First-principles data

Calculations on Sr on Hf's site next to a vacancy of O in monoclinic HfO2 (P21/c) (charge +1, spin 1/2, on the O site with 3 Hf at a mean 2.08 Å, about C1 symmetry, nucleus: Hf with 7 O at 2.05 to 2.19 Å, 2.06 Å from the atom with the most spin) with PBEsol on HSE06 geometries (remark: this charge is never the stable one; the isotropic part lacks core polarization) yield an A_iso(¹⁷⁷Hf) of -19.1 MHz and a ¹⁷⁷Hf anisotropic hyperfine parameter b (A∥ = a + 2b) of 0.30 MHz.